[r2SCAN] interstitial H near the interface of Al2O3 on Ge(001), 0.3 Å into the Ge from interface 2, the lower (001) face of Ge against Al2O3, bonded to 1 O at charge +1, bonded to 1 O at charge -1 (remark: one site in one model; one charge is only metastable; its rebonding leaves an atom further out short of a bond; the same calculation in HSE06 missed its lab check): Fermi energy relative to the Ge VBM at which charge states +1 and 0 are equally stable = 1.90 eV
[LAK on r2SCAN geometries] amorphous In2O3, O atom (bonded to 4 In at 2.09 to 2.25 Å), pristine, quenched model 5 (remark: such values missed their lab check; a learned potential made the glass): oxygen-17 quadrupolar coupling C_Q = 2.89 MHz
[r2SCAN] amorphous In-Zn mixed oxide with a molar In-to-Zn ratio of 1:1, O atom (bonded to 4 In; 3.98 Å from the defect) at an O vacancy holding two H (charge +2; as one H on metal and a hydroxyl; the missing O was bonded to 2 In and 2 Zn; nearest metals Zn at 1.9 Å, In at 2.1 Å, Zn at 2.6 Å, In at 3.0 Å and In at 3.6 Å) (remark: not checked against measurements; a learned potential made the glass; without the cell's charged background, about 0.2 eV higher per unit of positive charge; with the core hole its sign may differ): O 1s binding energy shift without final-state effects, relative to the O average in the defect-free film = 0.14 eV, defect-induced initial-state shift in the O 1s binding energy of the same atom = 0.01 eV
[r2SCAN] O_As near the Al2O3/As-terminated In0.5Ga0.5As(001) interface, d = 7.3 Å from interface 1 on the In0.5Ga0.5As side, upper In0.5Ga0.5As (001) face with As termination contacting Al2O3, 2×Ga + 2×In coordination (remark: one site in one model; the same calculation in HSE06 missed its lab check): effective correlation energy U (negative for negative-U behavior), charge state 0 = -0.36 eV
[r2SCAN on HSE06 geometries] ordered Hf0.5Zr0.5O2 in Pc, tungsten-lanthanum pair (W_Hf–La_Hf), polar orthorhombic phase, Hf and Zr in alternate (001) planes, charge -2, spin 3/2, about C1 symmetry, nucleus: Hf with 7 O at 2.03 to 2.28 Å, 3.78 Å from the atom with the most spin: atomic spin population (Voronoi partitioning) = 0.010 electrons
[HSE06 on r2SCAN geometries] low-density amorphous InGaZnO4 (4.75 g/cm³), O atom (neighbours Ga at 1.85 Å (which has 4 O), In at 2.20 Å (4 O), In at 2.22 Å (5 O), In at 2.32 Å (4 O); 2.76 Å from the defect) at an O vacancy with one H 3.1 Å away (charge 0; as H on metal; the missing O was bonded to 1 In, 1 Ga and 1 Zn; the metals nearest to the vacant site are In at 1.7 Å, Zn at 2.2 Å, Zn at 3.2 Å, In at 3.4 Å and Ga at 3.4 Å) (remark: not checked against measurements; a learned potential made the glass; this form is never the stable one in HSE06): ¹⁷O isotropic hfcc = -54.6 MHz, smallest-magnitude principal value of the ¹⁷O hyperfine tensor = -45.7 MHz, principal ¹⁷O hyperfine coupling constant of intermediate magnitude = -46.1 MHz, principal ¹⁷O hyperfine coupling constant of largest magnitude = -72.1 MHz
[DD-r2SCAN] alpha-quartz SiO2 in P3221, N on O's site next to interstitial F, net spin 1 μB at charge -1 and 0 μB at charge -2 (remark: it has rearranged away from the named sites; the pair isn't bound at some charges): mass-weighted structural difference ΔQ = (Σ mi ΔR_i²)^½ between charge states -1 and -2 = 11.65 amu^½ Å, maximum displacement of any atom between the q = -1 and q = -2 geometries = 1.95 Å
[LAK on r2SCAN geometries] amorphous In-Ga mixed oxide with a molar In-to-Ga ratio of 1:5, O atom (bonded to 3 Ga at 1.84 to 1.95 Å), pristine, quenched model 8 (remark: such values missed their lab check; a learned potential made the glass): oxygen-17 quadrupolar coupling C_Q = 5.31 MHz
[r2SCAN] NaCl-type Zn0.67Mg0.33O with lithium substituting for 8.33% of the cations and charge-balancing vacancies at 4.17% of the oxygen positions, zero stress, one Zn28Mg16Li4O46 special quasirandom structure (SQS) (remark: the same calculation in r2SCAN+rVV10 missed its lab check): relative energy with respect to the wurtzite phase = 10.5 meV per formula unit
[r2SCAN+rVV10] gold (100) surface, bare before adsorption, with 11.9 × 10¹⁴ I atoms/cm² adsorbed, reaction 1/2 I2(g) → I(surface), cell area 1.34 nm² (remark: this method missed its lab check; a lower structure may exist; a rebuilt layer, which a real surface needn't reach): mean reaction energy between zero coverage and this coverage = -0.87 eV, mean energy of reaction for raising the coverage from 8.9 per nm² to this value = -0.49 eV
[BEEF-vdW on rev-vdW-DF2 geometries] bare Ru(0001) substrate, ordered monolayer of the alkyne C12H5F17 (R-C≡CH → RCC* + ½ H2, R = 1H,1H,2H,2H-perfluorodecyl), coverage 3.17 molecules nm⁻², 2 per surface cell (remark: this kind of calculation missed its lab check; such changes were mostly too negative): change in work function after coating (Δφ) = 0.48 eV
[RPBE//rev-vdW-DF2] cyclo[CH(SiI2)CHCHCHCH](ads) → Cp(ads) + SiI2(ads) on Si-terminated ZrSi2(021), axes c < a < b (remark: not checked against measurements): reaction energy for separately adsorbed reactants and products = -0.83 eV
[binary-encounter-Bethe (BEB) theory on G0W0 levels//ωB97X-D3(BJ)] gaseous AsHPh, name: hydrido(phenyl)arsenic (remark: not checked against measurements): total electron-impact ionization cross section at 50 eV = 18.1 Å², total electron-impact ionization cross section at 70 eV = 18.6 Å², total electron-impact ionization cross section at 100 eV = 17.7 Å², total electron-impact ionization cross section at 200 eV = 13.6 Å², total electron-impact ionization cross section at 500 eV = 7.81 Å², total electron-impact ionization cross section at 1000 eV = 4.69 Å²
[r2SCAN] amorphous Ga-Zn oxide (Ga:Zn = 5:1), O atom (bonded to 4 Ga; 2.74 Å from the defect) at an O vacancy with one H 3.9 Å away (charge +1; as H on metal; the missing O was bonded to 3 Ga; the metals nearest to the vacant site are Ga at 1.8 Å, Ga at 2.1 Å, Ga at 2.4 Å, Ga at 2.9 Å and Ga at 3.2 Å) (remark: not checked against measurements; a learned potential made the glass; without the cell's charged background, about 0.2 eV higher per unit of positive charge; with the core hole its sign may differ): O 1s binding energy shift without final-state effects, relative to the O average in the defect-free film = -0.06 eV, defect-induced initial-state shift in the O 1s binding energy of the same atom = 0.07 eV
[r2SCAN] ruthenium at the Σ27 (115)[1-10] symmetric tilt grain boundary in fcc Cu, solute coverage 1.0 atoms/nm² (remark: this method missed its lab check; may depend on the cell's size): ΔE_seg of the lowest-energy segregation site vs. the most stable bulk Cu site (negative = favourable) = -0.19 eV
[HSE06] antiferrodistortive strontium titanate, ruthenium incorporated on the titanium sublattice (Ru_Ti), spin magnetic moments of 2 and 3 μB in charge states +2 and +1, respectively (remark: depends on the cell's size; the host itself traps this carrier about as well; may include a distortion of the host itself): ε(+2/+1) − Ev = 0.42 eV, Ec − ε(+2/+1) = 2.93 eV